{"formula": "monoclinic InSbS", "sg": "C2/m, No. 12", "xc": "G0W0 with spin-orbit coupling", "computed band gap Eg [eV]": 1.59}